[hybrid DFT (HSE06)] β-Si3N4, C_i defect, net magnetization 1 μB (q = -1), 0 μB (q = -2), metastable geometry for q = -1: (2-/-) double acceptor level above the valence band = 3.01 eV, (2-/-) double acceptor level below the conduction band = 2.76 eV
[hybrid DFT (HSE06)] a-In-Ga-Zn-O (In:Ga:Zn = 1:2:1) containing an O_i defect, site hosting a peroxo group at defect charge 0, one O having Ga neighbors at 1.91 and 2.11 Å, its partner Ga at 1.95 Å and Zn at 2.03 Å (remark: a learned potential made the glass; not checked against measurements, and a related check on crystals missed; one site in one model; includes a lasting rearrangement of the glass): (2-/0) transition level above the valence band = 1.76 eV
[hybrid DFT (HSE06)] 4H-SiC, F_C defect, quasi-cubic C site, spin moment 1 μB in charge state +2 and 0 μB in charge state +1 (remark: one charge is never the lowest (negative U)): (+/2+) double donor level above the valence band = 1.02 eV, (+/2+) double donor level below the conduction band = 2.12 eV
[hybrid DFT (HSE06)] zinc-blende AlP, C_i defect (remark: a lower state may be missing; a charge may not be stable; this method missed its lab check): (+/2+) double donor level above the valence band = 0.21 eV, (+/2+) double donor level below the conduction band = 2.07 eV, (2-/-) double acceptor level above the valence band = 2.17 eV, (2-/-) double acceptor level below the conduction band = 0.12 eV
[DD-r²SCAN] monoclinic HfO2, Si_Hf–N_O complex, lowest-energy structure taken separately for each charge (remark: not checked against measurements): (2+/3+) triple donor level above the valence band = 2.42 eV, pressure derivative of the (+3/+2) level position above the valence-band maximum = 29 meV/GPa, pressure coefficient of the (+3/+2) transition level relative to the conduction band, as depth below the CBM = -22 meV/GPa
[DD-r²SCAN] HfZrO4 (space group Pc), interstitial H, net spin 1 μB at charge 0 and 0 μB at charge -1 (remark: one charge is never the lowest (negative U)): (-/0) acceptor level above the valence band = 3.10 eV, (-/0) acceptor level below the conduction band = 3.23 eV
[r²SCAN+rVV10] freestanding 2H-phase WSe2 monolayer with one W atom replaced by Nb under 2% in-plane biaxial tension (remark: such values missed their lab check): (-/0) acceptor level above the valence band = 0.45 eV, (-/0) acceptor level below the conduction band = 1.00 eV, charge-state transition energy E(0/-1) on the absolute vacuum scale = -4.98 eV
[hybrid DFT (HSE06)] Si2CN4 (space group Aea2), Ge_C defect (remark: the host's gap may be too narrow): (0/+) donor level above the valence band = 0.35 eV, (0/+) donor level below the conduction band = 5.47 eV, (-/0) acceptor level above the valence band = 2.90 eV, (-/0) acceptor level below the conduction band = 2.92 eV, (2-/-) double acceptor level above the valence band = 4.05 eV, (2-/-) double acceptor level below the conduction band = 1.76 eV
[rev-vdW-DF2] Ta_Mo point defect in 1L Janus MoSSe (2H), free-standing (remark: such values missed their lab check): (-/0) acceptor level above the valence band = 0.47 eV, (-/0) acceptor level below the conduction band = 1.14 eV, charge-state transition energy E(0/-1) on the absolute vacuum scale = -5.39 eV
[HISS] wurtzite GaN (space group P63mc), vacancy of Ga next to interstitial H, net spin 1 μB at charge -1 and 0 μB at charge -2 (remark: this method missed its lab check): (2-/-) double acceptor level above the valence band = 2.18 eV, (2-/-) double acceptor level below the conduction band = 1.88 eV
[r²SCAN+rVV10 with HSE06 band edges + a hydrogenic model with r²SCAN's band mass] zinc-blende InSb, Cu_i defect (remark: an unsure finite-size correction; a lower state may be missing; spin-orbit coupling matters here, and is left out; less sure for a partly filled d or f shell; this method missed its lab check): (0/+) donor level above the valence band = 0.36 eV, (0/+) donor level below the conduction band = 0.00 eV
[dielectric-dependent range-separated hybrid r²SCAN] copper atom replacing gallium in a free-standing GaS monolayer (remark: such values missed their lab check): (0/+) donor level above the valence band = 0.58 eV, (0/+) donor level below the conduction band = 3.71 eV, charge-state transition energy E(+1/0) on the absolute vacuum scale = -6.76 eV, (-/0) acceptor level above the valence band = 2.07 eV, (-/0) acceptor level below the conduction band = 2.22 eV, charge-state transition energy E(0/-1) on the absolute vacuum scale = -5.26 eV
[PBEsol on r²SCAN geometries] extra Cu atom in organosilicate low-k glass (SiCOH) with one methyl group bonded to each Si, average of the lowest-energy sites of the cells (remark: not checked against measurements; the glass is a bond-switching model; inside a band): (+/2+) double donor level above the valence band = -0.61 eV
[r²SCAN+rVV10] free-standing monolayer h-BN hosting O at one B site beside one missing N atom (remark: the same atoms are lower as another defect; such values missed their lab check): (0/+) donor level above the valence band = -0.25 eV, charge-state transition energy E(+1/0) on the absolute vacuum scale = -6.29 eV, (-/0) acceptor level above the valence band = 4.31 eV, charge-state transition energy E(0/-1) on the absolute vacuum scale = -1.73 eV
[hybrid DFT (HSE06)] B1 MgO, C_O defect, lowest-energy structure taken separately for each charge (remark: not checked against measurements): (2-/-) double acceptor level above the valence band = 4.85 eV, pressure derivative of the (-1/-2) level position above the valence-band maximum = 38 meV/GPa, pressure coefficient of the (-1/-2) transition level relative to the conduction band, as depth below the CBM = 26 meV/GPa
[hybrid DFT (HSE06)] α-quartz SiO2 (space group P3221), O_i–H_i complex, lowest-energy structure taken separately for each charge (remark: not checked against measurements): (0/+) donor level above the valence band = 2.23 eV, pressure derivative of the (+1/0) level position above the valence-band maximum = 71 meV/GPa, pressure coefficient of the (+1/0) transition level relative to the conduction band, as depth below the CBM = 34 meV/GPa
[r²SCAN with HSE06 band edges] cassiterite (SnO2), Ni_Sn defect (remark: less sure for a partly filled d or f shell; a charge may not be stable; the carriers may be the host's own; the host's gap may be too narrow; this method missed its lab check): (0/2+) transition level above the valence band = 0.20 eV, (0/2+) transition level below the conduction band = 2.65 eV
[DFT (r2SCAN)] monoclinic Ga2O3, Ag_Ga defect, on Ga bonded to 6 O at 2.00 Å on average, magnetization 0 μB per cell at charge +2 and 1 μB per cell at charge +1 (remark: one charge would lose its carrier to a band; this method missed its lab check): (+/2+) double donor level above the valence band = -0.14 eV, (+/2+) double donor level below the conduction band = 3.17 eV
[HSE06 on r²SCAN geometries] single Co atom inserted into an organosilicate glass network (SiCOH) with a 2:3 ratio of methyl groups to Si atoms, average of the lowest-energy sites of the cells (remark: not checked against measurements; the glass is a bond-switching model): (+/2+) double donor level above the valence band = 2.33 eV, (0/+) donor level above the valence band = 4.49 eV, (-/0) acceptor level above the valence band = 5.60 eV
[DD-RSH-CAM] CdI2-type HfS2, C_i defect (remark: a lower state may be missing; a charge may not be stable; this method missed its lab check): (-/0) acceptor level above the valence band = 1.05 eV, (-/0) acceptor level below the conduction band = 0.99 eV, (2-/-) double acceptor level above the valence band = 1.23 eV, (2-/-) double acceptor level below the conduction band = 0.82 eV
[DD-RSH-CAM + a hydrogenic model with r²SCAN's band mass] α-SnO (space group P4/nmm), interstitial P (remark: an unsure finite-size correction; a lower state may be missing; the host's gap may be too wide; this method missed its lab check): (-/0) acceptor level above the valence band = 0.11 eV, (-/0) acceptor level below the conduction band = 0.39 eV
[rev-vdW-DF2] F_Te in free-standing monolayer 2H-WTe2 (remark: such values missed their lab check): (2-/-) double acceptor level above the valence band = 1.76 eV, (2-/-) double acceptor level below the conduction band = -0.66 eV, charge-state transition energy E(-1/-2) on the absolute vacuum scale = -3.14 eV
[PBEsol on r²SCAN geometries] single interstitial Mg atom in a-Al2SiO5, average of the lowest-energy sites of the cells (remark: not checked against measurements; a learned potential made the glass; a charge between them is left out, as it didn't stay on the guest): (0/2+) transition level above the valence band = 2.97 eV
[r²SCAN with HSE06 band edges + a hydrogenic model with r²SCAN's band mass] ZnInGaO4 (zinc indium gallium oxide) (space group R3m), Ge_In defect (remark: the host's gap may be too narrow; this method missed its lab check): (0/+) donor level above the valence band = 3.00 eV, (0/+) donor level below the conduction band = 0.03 eV